1. β-Si3N4(0001) with 6.0 OH and 6.0 NH per nm², reaction O-H* + Hf(NEtMe)4 → O-Hf(NEtMe)3* + HNEtMe (Hf(NEtMe)4 = tetrakis(ethylmethylamido)hafnium), 1.50 nm² cell, gas at 10 Pa: transition-state theory on optB88-vdW//r2SCAN+rVV10 (remark: r2SCAN+rVV10 missed its lab check on sticking probabilities; an upper limit; no saddle was found; the slab has a lower form) log10 γ (γ = reaction probability per collision) at 250 °C 0.0
2. clean (100)-oriented TiN surface, reaction [C4H9S]* + Mo(cht)(CO)3 → [C4H9S]Mo(cht)(CO)2* + CO (Mo(cht)(CO)3 = tricarbonyl(cycloheptatriene)molybdenum) at a full inhibitor layer of butanethiol (bound by BuSH → C4H9S* + ½ H2; 5.6 per nm²), 1.78 nm² cell, gas at 10 Pa: transition-state theory on optB88-vdW//r2SCAN+rVV10 (remark: not checked against measurements; from a constrained structure, not a true saddle; the reference layer relaxed to a lower form; with estimated vibrations) log10 γ (γ = reaction probability per collision) at 250 °C -54.3
3. protonolysis reaction TaCl₅(g) + HI(g) → TaCl₄I(g) + HCl(g): transition-state theory with Eckart tunneling on ωB97M-V//ωB97X-D3(BJ) (remark: this method missed its lab check on rates) log₁₀ reaction probability per collision (100 °C, high-pressure limit) -8.4, log₁₀ reaction probability per collision (200 °C, high-pressure limit) -7.4, log₁₀ reaction probability per collision (300 °C, high-pressure limit) -6.7, log₁₀ reaction probability per collision (400 °C, high-pressure limit) -6.2
4. a-Al₂O₃ (7.2 OH/nm²), reaction C6H13S* + H2 → HexSH + H* at a full inhibitor layer of hexanethiol (bound by HexSH + OH* → C6H13S* + H2O; 4.5 per nm²), 1.11 nm² cell, gas at 10 Pa: transition-state theory on optB88-vdW//r2SCAN+rVV10 (remark: r2SCAN+rVV10 missed its lab check on layers' densities and losses; an upper limit; one patch of a glass that a learned potential made; the slab has a lower form) log10 γ (γ = reaction probability per collision) at 250 °C -19.5
5. clean Mo(110) surface, reaction MoCl5 → MoCl4* + Cl* at a full inhibitor layer of pivalic acid (bound by tBuCOOH → C5H9O* + O* + ½ H2; 2.6 per nm²), less one molecule per cell,, 1.54 nm² cell, gas at 10 Pa: transition-state theory on rev-vdW-DF2//r2SCAN+rVV10 (remark: not checked against measurements; an upper limit; with estimated vibrations) log10 γ (γ = reaction probability per collision) at 400 °C 0.0
6. gas-phase reaction Mo(cyclo[CH2CHCHCHCHCHCH])(CO)2 + SiF(OH)(OSiH3)2 → MoH(cyclo[CH2CHCHCHCHCHCH])(OSiF(OSiH3)2)(CO)2, second reactant: a molecular model of a silanol beside a fluoride; surface modeled: silica: transition-state theory with Eckart tunneling on ωB97M-V//ωB97X-D3(BJ) (remark: not checked against measurements; overstated, as the saddle lies below the reactants) log₁₀ reaction probability per collision (100 °C, high-pressure limit) -6.8, log₁₀ reaction probability per collision (200 °C, high-pressure limit) -7.1, log₁₀ reaction probability per collision (300 °C, high-pressure limit) -7.2, log₁₀ reaction probability per collision (400 °C, high-pressure limit) -7.3
7. the gas-phase abstraction WF6 + H → WF5 + HF: transition-state theory with Eckart tunneling on ωB97M-V//ωB97X-D3(BJ) (remark: not checked against measurements; strong spin-orbit coupling is left out) log₁₀ reaction probability per collision (100 °C, high-pressure limit) -9.1, log₁₀ reaction probability per collision (200 °C, high-pressure limit) -7.8, log₁₀ reaction probability per collision (300 °C, high-pressure limit) -6.8, log₁₀ reaction probability per collision (400 °C, high-pressure limit) -5.9
8. the gas-phase reaction HfCpCl3 + Si(OCH3)(OSiH3)3 → Hf(CH3O)CpCl2 + SiCl(OSiH3)3, second reactant: a molecular model of a methoxy group; surface modeled: silica: transition-state theory with Eckart tunneling on ωB97M-V//ωB97X-D3(BJ) (remark: not checked against measurements; another of the model's groups binds in the highest saddle, which may lie too low) log₁₀ reaction probability per collision (100 °C, high-pressure limit) -14.7, log₁₀ reaction probability per collision (200 °C, high-pressure limit) -13.6, log₁₀ reaction probability per collision (300 °C, high-pressure limit) -12.8, log₁₀ reaction probability per collision (400 °C, high-pressure limit) -12.2
9. bare C54-phase TiSi₂(001), reaction Hf(NO3)4 → HfN3O10* + NO2* (in which further bonds part too), 1.57 nm² cell, gas at 10 Pa: transition-state theory on r2SCAN+rVV10 (remark: this method missed its lab check on sticking probabilities; a lower, reacted state exists; an upper limit; no saddle was found; the slab has a lower form) log10 γ (γ = reaction probability per collision) at 250 °C 0.0
10. ligand-exchange pathway from MoF₆ + Al(CH₃)₃ to Mo(CH₃)F₅ + Al(CH₃)₂F in the gas phase: transition-state theory with Eckart tunneling on ωB97M-V//ωB97X-D3(BJ) (remark: not checked against measurements) log₁₀ reaction probability per collision (100 °C, high-pressure limit) -6.5, log₁₀ reaction probability per collision (200 °C, high-pressure limit) -6.2, log₁₀ reaction probability per collision (300 °C, high-pressure limit) -6.0, log₁₀ reaction probability per collision (400 °C, high-pressure limit) -5.8
11. gas-phase reaction MoCl5 + SiH(NH2)3 → MoHCl4 + SiCl(NH2)3, second reactant: a molecular model of a hydride on nitride; surface modeled: silicon nitride: transition-state theory with Eckart tunneling on ωB97M-V//ωB97X-D3(BJ) (remark: not checked against measurements; overstated, as the saddle lies below the reactants) log₁₀ reaction probability per collision (100 °C, high-pressure limit) -5.6, log₁₀ reaction probability per collision (200 °C, high-pressure limit) -5.8, log₁₀ reaction probability per collision (300 °C, high-pressure limit) -6.0, log₁₀ reaction probability per collision (400 °C, high-pressure limit) -6.1
12. amorphous MoO3 with 4.1 OH per nm² (a model of molybdenum's native oxide), reaction O-H* + Hf(MeCp)2Me(OMe) → O-Hf(MeCp)2Me* + MeOH (Hf(MeCp)2Me(OMe) = methoxo(methyl)bis(methylcyclopentadienyl)hafnium), 1.46 nm² cell, gas at 10 Pa: transition-state theory on r2SCAN+rVV10 (remark: this method missed its lab check on sticking probabilities; a lower, reacted state exists; an upper limit; from a constrained structure, not a true saddle; one patch of a glass that a learned potential made; with estimated vibrations) log10 γ (γ = reaction probability per collision) at 250 °C -0.2
13. amorphous HfO2 with 6.7 OH per nm², reaction O-H* + Ru(EtCp)2 → O-Ru(EtCp)* + EtCpH (Ru(EtCp)2 = bis(ethylcyclopentadienyl)ruthenium) at a full inhibitor layer of 3-hexyne (bound by hexyne + H* → C6H11*; 2.5 per nm²), less one molecule per cell,, 1.19 nm² cell, gas at 10 Pa: transition-state theory on HSE06-D3(BJ)//r2SCAN+rVV10 (remark: not checked against measurements; from a constrained structure, not a true saddle; one patch of a glass that a learned potential made; with estimated vibrations) log10 γ (γ = reaction probability per collision) at 250 °C -21.9
14. gas-phase reaction Ru(chd)(CO)2 + Si(NH2)4 → RuH(NHSi(NH2)3)(chd)(CO)2, second reactant: a molecular model of an amino group; surface modeled: silicon nitride; chd: 1,3-cyclohexadiene: transition-state theory with Eckart tunneling on ωB97M-V//ωB97X-D3(BJ) (remark: not checked against measurements) log₁₀ reaction probability per collision (100 °C, high-pressure limit) -16.6, log₁₀ reaction probability per collision (200 °C, high-pressure limit) -14.5, log₁₀ reaction probability per collision (300 °C, high-pressure limit) -13.1, log₁₀ reaction probability per collision (400 °C, high-pressure limit) -12.1
15. clean Ru(0001) surface, reaction Hf(NO3)4 → HfN4O12* (with its ring open) at a full inhibitor layer of aniline (bound by aniline → C6H6N* + ½ H2; 1.9 per nm²), less one molecule per cell,, 1.57 nm² cell, gas at 10 Pa: transition-state theory on r2SCAN+rVV10 (remark: not checked against measurements; from a constrained structure, not a true saddle; with estimated vibrations) log10 γ (γ = reaction probability per collision) at 250 °C 0.0
16. gas-phase reaction Hf(CH3)2Cp2 + cyclo[OSiH2OSiH2] → Hf(OSiH2OSiH2CH3)(CH3)Cp2, second reactant: a molecular model of a siloxane ring of two Si; surface modeled: silica: transition-state theory with Eckart tunneling on ωB97M-V//ωB97X-D3(BJ) (remark: not checked against measurements; overstated, as the saddle lies below the reactants) log₁₀ reaction probability per collision (100 °C, high-pressure limit) -7.7, log₁₀ reaction probability per collision (200 °C, high-pressure limit) -7.6, log₁₀ reaction probability per collision (300 °C, high-pressure limit) -7.5, log₁₀ reaction probability per collision (400 °C, high-pressure limit) -7.4
17. amorphous SiO2 with 4.1 OH per nm², reaction O-H* + MoCl5 → O-MoCl4* + HCl at a full inhibitor layer of tris(dimethylamino)(methyl)silane (bound by SiMe(NMe2)3 + H* → SiC5H15N2* + C2H7N; 1.4 per nm²), 1.45 nm² cell, gas at 10 Pa: transition-state theory on rev-vdW-DF2//r2SCAN+rVV10 (remark: not checked against measurements; from a constrained structure, not a true saddle; one patch of a glass that a learned potential made; the slab has a lower form; with estimated vibrations) log10 γ (γ = reaction probability per collision) at 400 °C -4.9
18. gas-phase abstraction Ru(dmpd)2 + CH3 → Ru(CH3C(CH2)CHC(CH2)CH2)(dmpd) + CH4, dmpd: 2,4-dimethylpentadienyl: transition-state theory with Eckart tunneling on ωB97M-V//ωB97X-D3(BJ) (remark: not checked against measurements) log₁₀ reaction probability per collision (100 °C, high-pressure limit) -9.0, log₁₀ reaction probability per collision (200 °C, high-pressure limit) -8.1, log₁₀ reaction probability per collision (300 °C, high-pressure limit) -7.4, log₁₀ reaction probability per collision (400 °C, high-pressure limit) -6.9
19. protonolysis reaction NbCl₅(g) + N₂H₄(g) → Nb(NH₂NH)Cl₄(g) + HCl(g): transition-state theory with Eckart tunneling on ωB97M-V//ωB97X-D3(BJ) (remark: this method missed its lab check on rates; overstated, as the saddle lies below the reactants) log₁₀ reaction probability per collision (100 °C, high-pressure limit) -3.8, log₁₀ reaction probability per collision (200 °C, high-pressure limit) -4.3, log₁₀ reaction probability per collision (300 °C, high-pressure limit) -4.6, log₁₀ reaction probability per collision (400 °C, high-pressure limit) -4.8
20. gas-phase reaction HCl + Si(CH3)(OSiH3)3 → CH4 + SiCl(OSiH3)3, second reactant: a molecular model of a methyl; surface modeled: a low-k organosilicate: transition-state theory with Eckart tunneling on ωB97M-V//ωB97X-D3(BJ) (remark: not checked against measurements) log₁₀ reaction probability per collision (100 °C, high-pressure limit) -26.8, log₁₀ reaction probability per collision (200 °C, high-pressure limit) -22.1, log₁₀ reaction probability per collision (300 °C, high-pressure limit) -19.0, log₁₀ reaction probability per collision (400 °C, high-pressure limit) -16.8
21. clean Co(0001) surface, reaction [C6H5N]H* + MoO2Cl2 → [C6H5N]MoOCl2(OH)* at a full inhibitor layer of aniline (bound by aniline → C6H6N* + ½ H2; 2.0 per nm²), less one molecule per cell,, 1.47 nm² cell, gas at 10 Pa: transition-state theory on rev-vdW-DF2//r2SCAN+rVV10 (remark: not checked against measurements; a higher saddle may lie on the way; an upper limit; with estimated vibrations) log10 γ (γ = reaction probability per collision) at 400 °C 0.0
22. gas-phase reaction RuO4 + HOSiH2OSiH2OH → RuO3(OSiH2OSiH2OH)(OH), path: proton relay through the neighboring OH; second reactant: a molecular model of a pair of neighbouring silanols; surface modeled: silica: transition-state theory with Eckart tunneling on ωB97M-V//ωB97X-D3(BJ) (remark: not checked against measurements; the direct proton transfer may be lower) log₁₀ reaction probability per collision (100 °C, high-pressure limit) -24.7, log₁₀ reaction probability per collision (200 °C, high-pressure limit) -20.9, log₁₀ reaction probability per collision (300 °C, high-pressure limit) -18.4, log₁₀ reaction probability per collision (400 °C, high-pressure limit) -16.6
23. gas-phase ligand exchange Rh(MeCp)(chd) + AlH3 → RhH(chd) + AlH2(MeCp), chd: 1,3-cyclohexadiene: transition-state theory with Eckart tunneling on ωB97M-V//ωB97X-D3(BJ) (remark: not checked against measurements; in ωB97M-V at 300 °C it's limited by the products' separation, so only an upper bound; one step's saddle wasn't found in DFT) log₁₀ reaction probability per collision (100 °C, high-pressure limit) -18.0, log₁₀ reaction probability per collision (200 °C, high-pressure limit) -13.6, log₁₀ reaction probability per collision (300 °C, high-pressure limit) -10.7, log₁₀ reaction probability per collision (400 °C, high-pressure limit) -8.7
24. clean W(110) surface, reaction [C2H3O2]* + Mo(C6H6)2 → [C2H3O2]Mo(C6H6)* + C6H6 at a full inhibitor layer of acetic acid (bound by AcOH → C2H3O2* + ½ H2; 7.4 per nm²), less one molecule per cell,, 1.48 nm² cell, gas at 10 Pa: transition-state theory on r2SCAN+rVV10 (remark: not checked against measurements; a lower path may exist; a structure isn't fully relaxed; from a constrained structure, not a true saddle; the top may be a constrained point on the way into the layer; the true top may be higher; with estimated vibrations) log10 γ (γ = reaction probability per collision) at 250 °C -28.2